| formula | case | method | remark | zero-point correction to the solution energy at the most stable site from Cl2 gas [eV] |
|---|---|---|---|---|
| an extra Cl atom in amorphous Mo2C | mean over cells | DFT-r2SCAN | not checked against measurements; a site's energy may be too low, if the glass itself settled; a most stable site has a host atom moved to another place, and a lower one may have been missed; the glass itself settled at a site, which makes this unsure; a learned potential made the glass | 0.04 |